{"formula": "cubic HfB12", "sg": "No. 225", "xc": "r2SCAN", "crystal density [g/cm3]": 5.11, "formation energy ΔE_cp relative to the most competing phases [meV/atom]": 52, "cohesive energy (E_coh) [eV per atom]": 6.40, "total density of states (TDOS) at E_F [per eV per atom]": 0.10}
{"formula": "Co7Si12O24Cl14", "sg": "P-3", "xc": "r2SCAN+U+rVV10", "crystal density [g/cm3]": 2.80, "formation energy ΔE_cp relative to the most competing phases [meV/atom]": 34}